[RPBE//rev-vdW-DF2] atomic H adsorbed on Ni/Si-terminated NiSi(111) precovered with 1.3 (Cp) per nm², surface cell area 1.54 nm² (remark: the same calculation in rev-vdW-DF2 missed its lab check on clean surfaces): formation energy (against H2(g)) = -0.62 eV
[RPBE//rev-vdW-DF2] Al(CH3)2 adsorbed on Al/Ni-terminated NiAl(110) precovered with 12.8 Al per nm², 0.94 nm² cell (remark: the same calculation in rev-vdW-DF2 missed its lab check on clean surfaces; an adsorbed state may be short-lived): formation energy (against Al(s), CH4(g) and H2(g)) = 1.29 eV, change in adsorption energy from the clean surface (positive if weaker) = 0.47 eV
[r²SCAN] O at an interstitial site in a-InGaZnO4, peroxide site, bond lengths at q = 0: O–Ga 1.95 and 2.16 Å on one end, O–Zn 1.99 Å and O–Ga 2.03 Å on the other, E_F = E_C, μ_O = ½E(O2) (remark: a learned potential made the glass; not checked against measurements, and a related check on crystals missed; one site in one model; includes a lasting rearrangement of the glass): formation energy (charge -2) = -0.56 eV
[RPBE//rev-vdW-DF2] C* on Ir(111) with 7.8 pre-adsorbed CH* per nm², surface cell area 1.03 nm² (remark: the same calculation in rev-vdW-DF2 missed its lab check on clean surfaces): formation energy (against CH4(g) and H2(g)) = 2.67 eV, change in adsorption energy from the clean surface (positive if weaker) = 0.93 eV
[r²SCAN] hole-induced peroxide defect (self-trapped holes, net charge +2) in amorphous In-Ga-Zn oxide of atomic ratio In:Ga:Zn = 5:1:3, on atoms within a few Å of an O site at the VBM, initially bonded to Zn (2.00 Å), In (2.09 Å) and In (2.14 Å), E_F at the CBM, relative to the pristine film (remark: a learned potential made the glass; not checked against measurements, and a related check on crystals missed; one site in one model): formation energy (charge +2) = 2.18 eV
[HSE] interstitial H near the interface of SiO2 on the polar faces of 4H-SiC (model 3), 5.0 Å into the 4H-SiC from interface 1, the Si face, (0001), of 4H-SiC against SiO2, bonded to 1 C + 1 Si at charge +1, bonded to 4 Si at charge -1, Fermi level at the VBM of 4H-SiC, against H2 molecules (remark: one site in one model; its depth differs with its charge; not checked against measurements): formation energy (charge -1) = 4.18 eV
[rev-vdW-DF2] cyclic CCCHCHCHCH adsorbed on Si-terminated Mo3Si(110) (remark: this method missed its lab check): formation energy (against CH4(g) and H2(g)) = 6.59 eV
[optB88-vdW//rev-vdW-DF2] CHNH on Ni-terminated δ-Ni2Si(100), indexed with b < a < c (remark: the same calculation in rev-vdW-DF2 missed its lab check): formation energy (against CH4(g), NH3(g) and H2(g)) = 1.18 eV
[rev-vdW-DF2] OH on Si-terminated C54-TiSi2(111) (remark: this method missed its lab check): formation energy (against H2O(g) and H2(g)) = -0.84 eV
[rev-vdW-DF2] Al(N(CH3)2)(CH3) adsorbed on Mo(321) (remark: this method missed its lab check): formation energy (against Al(s), CH4(g), NH3(g) and H2(g)) = -0.43 eV
[optB88-vdW//rev-vdW-DF2] RuO(acac) on Ru(10-11), acac: acetylacetonate (remark: the same calculation in rev-vdW-DF2 missed its lab check): formation energy (against Ru(s), CH4(g), H2O(g) and H2(g)) = 3.38 eV
[HSE] interstitial H in amorphous Ga-Zn oxide (Ga:Zn = 5:1), mean over 4 sites with 1 Ga + 1 Zn around the hydroxyl's O, Fermi level at the conduction band minimum, against ½H2 (remark: a learned potential made the glass; not checked against measurements): formation energy (charge +1) = -0.12 eV